Sc5CN4 (space group I4/m), (001) surface, 6.7 Å film by DFT-r2SCAN => vacuum work function 4.1 eV
Sc2InSe (11-20) (space group R-3m, rhombohedral), 3.6-Å-thick slab by HISS => vacuum work function 3.5 eV
wurtzite MgTe by DFT-HSE06 => calculated largest energy gap near the Fermi level 3.354 eV, calculated ε(lowest unoccupied) − ε(highest occupied) 3.354 eV [experimental value: band gap = 3.49 eV (β, wurtzite, direct)]
Ge5Si2C9 (space group Pm, monoclinic), Li substitutional on Si (next to 1 C), 12.5% Li-doped by DFT-PBEsol => unit-cell edge length a 5.975 angstrom, lattice constant b 2.794 angstrom, cell parameter along the c axis 11.07 angstrom, ⟨dNN⟩ at the dopant site 1.974 angstrom, ΔV_atom/V_atom -0.224 %
VW2Si6 (110) (space group I4/mmm, tetragonal), 9.0-Å-thick slab by DFT-HSE06 => density of states within about 0.2 eV of the Fermi energy 0.439 states/eV per atom
YNi4Cu8 (space group C2/m, monoclinic), neutral antisite Ni on the Cu sublattice (14-fold site), 26-atom host supercell by DFT-r2SCAN => density of states within about 0.4 eV of the Fermi energy 0.637 states/eV per atom
Fe5Si3 (space group P63/mcm, hexagonal), Ru substitutional on Fe (8-fold site), 1 out of 20 by DFT-r2SCAN => density of states within about 0.4 eV of the Fermi energy 0.693 states/eV per atom, spin polarization near the Fermi level -61.09 %, total spin moment ms of the cell 37.31 μB, max. atomic spin moment ms 2.360 μB
Ta2WMoP4 (space group P-6m2, hexagonal) by DFT-PBEsol (remark: without LO-TO splitting) => highest Γ-point phonon frequency 440 1/cm
A15 Nb3Au, Ga substitutional on Au, 1 out of 8 by SG4 => ΔE_sub -0.6 eV
SrCaCu2F8 (space group I-4, tetragonal), neutral Cu interstitial, 24-atom host supercell by DFT-PBEsol => total spin moment ms of the cell 3 μB, max. atomic spin moment ms 0.607 μB
BaAg2Bi2 (space group P-1, triclinic), In substitutional on Ag (6-fold site), 1 out of 12 by DFT (LDA) (remark: doubtful: it includes the strain energy of another functional's geometry) => ΔE_sub 0.0 eV
Li2MgSi (space group F-43m, cubic), Pb substitutional on Li (next to 4 Li and 4 Si), 1 out of 32 by DFT-HSE06 => calculated largest energy gap near the Fermi level 0.294 eV, calculated ε(lowest unoccupied) − ε(highest occupied) 0.000 eV